N in place of O at the 180° domain wall on (010) in polar orthorhombic (Pca21) HfO2, with the tetragonal pattern kept and the polar layers in register, at -1% biaxial strain across the polar axis, charge -1, defect at (0.25, 0.75, 0.25) of the non-polar parent's cell, 3-fold O site, one defect per 53 Å² of wall, wall moving with oxygen staying in its cation tetrahedron | r2SCAN+rVV10 (remark: not checked against measurements) | barrier for the same area of wall without the defect 0.213 eV
W in place of Hf at the 180° domain wall on (010) in polar orthorhombic (Pca21) HfO2, with the tetragonal pattern reversed and the polar layers in register, which is locally Pbca, charge +2, defect at (0, 0, 0) of the non-polar parent's cell, one defect per 53 Å² of wall, wall moving with oxygen crossing the cation plane | PBEsol on r2SCAN+rVV10 geometries (remark: not checked against measurements) | barrier for the same area of wall without the defect 0.806 eV
Sr_Al at the 180° (11-20) domain wall in wurtzite AlN, (11-20) armchair IDB, defect in the -1 charge state, 107 Å² of wall per defect, wall constrained to stay flat while moving | r2SCAN+rVV10 (remark: not checked against measurements) | barrier for the same area of wall without the defect 2.042 eV
lanthanum on the hafnium sublattice at the 90-degree head-to-tail (011) domain wall in Pca21-phase Hf0.5Zr0.5O2, a twin that exchanges b and c, by the operation (a,c,b), cations ordered in planes that alternate along a, charge -1, defect at (0, 0, 0) of the non-polar parent's cell, one defect per 75 Å² of wall, wall moving with oxygen staying in its cation tetrahedron | r2SCAN+rVV10 (remark: not checked against measurements) | barrier for the same area of wall without the defect 0.067 eV